{"compound": "tetragonal Au5Ni2", "space_group": "#139", "system": "at 2 GPa", "method": "PET-OMat-S (machine-learned potential)", "V/N [Å³ per atom]": 15.6}
{"compound": "rhombohedral HfNb2WC3", "space_group": "#160", "method": "SOGGA11", "formation enthalpy [eV per atom]": -0.81}
{"compound": "orthorhombic CdSnZn2Te4", "space_group": "#40", "method": "DFT-HSE06", "calculated energy gap [eV]": 0.91}
{"compound": "TiMnTe8", "space_group": "P422", "method": "DFT-HSE06", "magnetic moment per atom [Bohr magnetons per atom]": 0.38}
{"compound": "orthorhombic MgTiCdGa", "space_group": "#47", "method": "rMS-RPBEl", "density of states within about 0.2 eV of the Fermi energy [states/eV per atom]": 0.488, "avg. Fermi velocity vF [10⁵ m/s]": 4.243}
{"compound": "monoclinic C8H4F2O2", "space_group": "#15", "method": "r2SCAN+D3(BJ)-ATM", "calculated lowest direct band-gap energy E_dir [eV]": 4.235}
{"compound": "cubic MnGa4", "space_group": "#229", "system": "+3% shear strain between [110] and [001]", "method": "DFT (LDA)", "remark": "not the ground state", "magnetic moment per atom [Bohr magnetons per atom]": 0.08}
{"compound": "tetragonal TaSbRh6", "space_group": "#123", "system": "-3.6% uniaxial strain along [110]", "method": "optB88-vdW", "density of states within about 0.2 eV of the Fermi energy [states/eV per atom]": 0.636}